Calculated properties

Calculations on the reaction BH3(g) + H* → BH2* + H2(g) (exchange with a surface group; the two bonds swap partners) at a surface Si atom at a step's edge on hydrogen-covered silicon (001)-2×1 surface containing nonrebonded SB steps (4.73 nm² cell) with RPBE//r2SCAN+rVV10 (remark: not checked against measurements) yield an energy of adsorption before reaction, with negative values for bound states of -0.36 eV, a reaction energy after desorption of the gaseous product, relative to the separated reactants of 0.06 eV, an energy of the adsorbed products relative to the separated reactants, before desorption of 0.06 eV and a product desorption energy of 0.00 eV.

Calculations on the etch step (*O)SiF3 + CF4(g) → *OCF3 + SiF4(g) (CF4 breaking the last Si-O back bond; once the site has reacted with 2 HF) on α-cristobalite SiO2(101) at a single-silanol coverage of 4.9 groups/nm² (1.63 nm² cell) with HSE06-D3(BJ)//r2SCAN+rVV10 (remark: not checked against measurements) yield an energy change on adsorption of the intact reactant (negative if bound) of -0.15 eV, a relative energy of the separated products (separated reactants = 0) of 0.07 eV, a reaction energy before product desorption (relative to isolated reactants) of -0.03 eV and a desorption energy of the gas-phase product of 0.10 eV.